{"compound": "+2%-strained Ti(1 ML)/Re(0001) surface with adsorbed oxygen", "method": "the mean of r2SCAN and BEEF-vdW", "remark": "may be unconverged", "change in work function at a coverage of 1/4 monolayer [eV]": 0.19}
{"compound": "O/Ta(110)", "method": "the mean of r2SCAN and BEEF-vdW", "remark": "may be unconverged", "change in work function at a coverage of 1/4 monolayer [eV]": -0.35}